First-principles data

PET-OMat-S (machine-learned potential) predicts that Au6CdLi (space group P4/mmm, #123) has a ΔEf of -0.26 eV/atom. r2SCAN meta-GGA gives TiNF (titanium nitride fluoride) (space group F-43m, #216) a volume of 9.8 Å3/atom. GGA-PBE gives ClMn2P (space group P3m1, #156) (FM ordering) a magnetic moment per atom of 1.56 μB/atom. GGA-PBEsol predicts that RuMnCoSi (space group F-43m) has a lowest Γ-point phonon frequency excluding acoustic modes (imaginary reported as negative) of 228.2 cm⁻¹.